Computed values

Crystal, Case, Functional, Remark, Lower end of the band's harmonic frequency range [cm^-1], Harmonic frequency ω of the band's highest-frequency mode [cm^-1], Harmonic wavenumber ν̃ probed by a surface-normal electric field [cm^-1], ω_harm (E ∥ surface) [cm^-1]
"hydroxylated α-Al2O3(0001), with 15.3 bridging OH per nm²", "band of the bend of OH bonded to two Al (mixed with the rock of CH3 bonded to Si; the 3rd highest in wavenumber of 3 such; 5 modes per cell) at the reacting site before the step O-SiMe3* + Al2Me6 → O-Al2Me5* + SiMe4 (earlier: SiMe3(NMe2) binds at O-H and loses NMe2 as HNMe2), 1.4 nm² cell", r2SCAN+rVV10, such values missed their lab check in r2SCAN+rVV10, 807, 860, 853, 826